| Formula | Space group | Case | Method | Result |
|---|---|---|---|---|
| potassium scandium thallium chloride (K2ScTlCl6) | R3 | R3 order with 100% unlike pairs | r2SCAN meta-GGA | volume 31.5 Å³/atom |
| Zr2HfS4Se2 | Cm | on the lattice of Zr2TiS4Se2 | r2SCAN+D3(BJ) | mean distance to the nearest neighbour 2.558 Å; mean distance from the Hf site to its 6 nearest neighbours 2.583 Å |
| Mn-Co-Cd compound MnCoCd2 | P4/mmm | - | PBEsol+SOC | density of states within about 0.2 eV of the Fermi level 0.726 states/eV per atom; largest spin moment on one atom 3.509 μB; largest orbital moment on one atom, in size 0.091 μB |
| Nb4W2CoNi | R-3m | - | DFT (PBEsol) | net moment 0.09 μB/atom |
| hafnium platinum silicide (Hf2PtSi2) | C2/m | - | DFT (PBEsol) | lowest optical phonon at the zone centre (negative if imaginary) 78.72 cm⁻¹ |
| Co2Pd2Ni3 | Cm | - | DFT (PBEsol) | lattice constant a 8.088 Å; lattice constant b 3.594 Å; lattice constant c 5.704 Å; density 10.26 g/cm³; mean distance to the nearest neighbour 2.509 Å; β of the conventional cell 98.22 ° |
| CdRhBr6 | R-3 | - | SevenNet-0 (machine-learned potential) | energy of formation -0.60 eV/atom |
| Li3NpS4 | Pmmm | - | HISS | calculated band gap 0.00 eV |
| NaYZn2Ga2 | P-3m1 | - | DFT-LDA | calculated band gap 0.00 eV |
| titanium molybdenum silicide (Ti4MoSi3) | Cmmm | at 2 GPa | r2SCAN meta-GGA | density of states within about 0.2 eV of the Fermi level 0.816 states/eV per atom |
| GdScSi | I4/mmm | - | DFT (PBEsol) | volume 22.4 Å³/atom |
| titanium selenide (Ti3Se4) | C2/m | at 6 GPa | TM | net moment 0.02 μB/atom |